Simulation summary

Calculations on a parallel bilayer of MoSi2N4 with its upper layer shifted 5/12 of the cell's long diagonal from AbBcBbA AbBcBbA stacking (under a vertical pressure of 4 GPa, sites lettered from the bottom, anions in capitals, AbBcBbA BcCaCcB is at 1/3) with r²SCAN+rVV10 (remark: not checked against measurements) yield an energy (enthalpy) relative to AbBcBbA BcCaCcB stacking of 13.92 meV per unit cell, a distance from the top atomic plane of the lower layer to the bottom atomic plane of the upper layer of 2.776 Å and a potential step (top vacuum minus bottom vacuum) of 164.3 mV.